compound; space group; system; experiment; method; remark; result
rhombohedral ZnGePAs; R3m, #160; -; -; PET-OMAD-S (machine-learned potential); "metallic, and in good metals electrons carry most of the heat; the lattice part leaves out scattering by electrons, so may be too high"; "lowest optical phonon at the zone centre (negative if imaginary) 64.01 cm⁻¹; mean lattice thermal conductivity at 300 K 18.35 W/(m K); lattice thermal conductivity across the c axis at 300 K 21.86 W/(m K); lattice thermal conductivity along the c axis at 300 K 11.34 W/(m K); mean lattice thermal conductivity at 300 K with a single isotope of each element 19.36 W/(m K)"
Na2ZnO2; I4/mmm; -; -; DFT (PBEsol); -; "lowest optical phonon at the zone centre (negative if imaginary) 113.6 cm⁻¹; mean electronic relative permittivity 3.285; long-wavelength refractive index (mean over directions) 1.812"
α-SrSiO3; C2/c; -; refractive index = 1.599 (at 589 nm, least principal value); DFT (PBEsol); -; "lowest optical phonon at the zone centre (negative if imaginary) 85.62 cm⁻¹; mean electronic relative permittivity 2.815; long-wavelength refractive index (mean over directions) 1.678"
triclinic Na₂HgBr₂I₂; P1, #1; keeping the Ag₂HgBr₂I₂ lattice; -; DFT (PBEsol); -; lowest optical phonon at the zone centre (negative if imaginary) 25.94 cm⁻¹